Computed values

| Formula | Symmetry | System | Method | Result |
|---|---|---|---|---|
| Pb$_2$TiSnO$_6$ | Fm-3m, no. 225 | -1% strain applied along the [110] axis | MACE-MPA-0 (machine-learned potential) | energy relative to the unstrained cell -0.061 meV/atom; uniaxial stress, positive in tension -0.948 GPa |
| WMo2 | Fmmm | +1% uniaxial strain along [001] | EAM (force field) | energy relative to the unstrained cell 1.692 meV/atom; uniaxial stress, positive in tension 3.443 GPa |
| IrPt$_2$ | Immm, no. 71 | (001) biaxial strain, ε$_∥$ = +3%, ε$_⊥$ = 0 | PET-OMAD-S (machine-learned potential) | energy relative to the unstrained cell 53.85 meV/atom; mean in-plane stress, positive in tension 17.79 GPa |
| HfSe$_2$ | - | atomically thin sheet, ε$_{yy}$ = +2.4%, other strain components zero, y in-plane and ⊥ shortest lattice vector | PBE | energy relative to the unstrained cell 5.217 meV/atom; uniaxial stress, positive in tension 1.662 N/m |